rock-salt lead monoselenide, (1 1 0) facet, 17.5 Å thin film by r2SCAN (remark: doubtful: it includes the strain energy of another functional's geometry) => surface energy σ 0.36 J/m^2
tritin tetranitride (Sn$_{3}$N$_{4}$) (I$\bar{4}$3d) by optB88-vdW => atomic volume 15.2 Å³/atom
LuLaTe$_{6}$ (Amm2) by PBE+D3 => density of states within about 0.2 eV of the Fermi energy 0.240 states/eV per atom
PbBr2 (P63mc), sheet, 1 layer by r²SCAN+rVV10 (remark: doubtful) => harmonic average of the effective mass of holes over crystal directions 2.467 m_e
PdZrWS$_{6}$ (Cm), Cl$_{\mathrm{S}}$ defect (site 3 of 6), on 1 of 18 sublattice sites by PBE+D3(BJ) => ΔE$_{sub}$ -0.64 eV
ordered In$_{0.5}$Ga$_{0.5}$Se (R3m), nanosheet, number of layers: 2 by HSE06@PBE => calculated smallest valence-to-conduction band gap at the same k-point 1.729 eV
ScAg$_{2}$ (I4/mmm), (1 1 0) facet, 5.0 Å thin film by PET-OMAD-S (machine-learned potential) => surface energy σ 1.19 J/m^2
tetragonal thallium monoselenide, (1 0 1) facet, 10.8 Å thin film by r2SCAN => ionization energy 5.06 eV